WCo3Si5 (I-4m2) / PET-OMat-S (machine-learned potential) / formation enthalpy: -0.35 eV per atom
MgHg<sub>4</sub>STe<sub>4</sub> (I-4m2, no. 119) / vdW-DF-C09 / formation enthalpy: -0.27 eV per atom
SrCaPd<sub>2</sub>In<sub>4</sub>Si<sub>2</sub> (C2, no. 5) / HSE / formation enthalpy: -0.50 eV per atom
ScV<sub>2</sub>O<sub>6</sub> (C2/m, no. 12) / GGA-PBEsol / formation enthalpy: -2.68 eV per atom
CdHg2Zn2Te5 (R3m) / r²SCAN / formation enthalpy: -0.39 eV per atom
Au<sub>4</sub>In (Imma, no. 74) / r2SCAN+rVV10 / formation enthalpy: -0.09 eV per atom
LiNbIrAl (P-43m, no. 215) / optPBE-vdW / formation enthalpy: -0.38 eV per atom
Zr<sub>3</sub>Ta<sub>3</sub>Ir<sub>2</sub> (Pmm2, no. 25) / GGA-PBEsol / formation enthalpy: -0.44 eV per atom
AgCuInTe<sub>3</sub> (Cm, no. 8) / MACE-MPA-0 (machine-learned potential) / formation enthalpy: -0.22 eV per atom
VPb<sub>2</sub> (P6<sub>2</sub>22, no. 180) / rMS-RPBEl (remark: not the ground state; doubtful: it includes the strain energy of another functional's geometry) / formation enthalpy: 0.41 eV per atom
Ca2Pt4AgSb3 (P-4m2) / HSE (remark: doubtful: it includes the strain energy of another functional's geometry) / formation enthalpy: -0.77 eV per atom
Al3SbO7 (R3m) / MACE-MPA-0 (machine-learned potential) / formation enthalpy: -2.47 eV per atom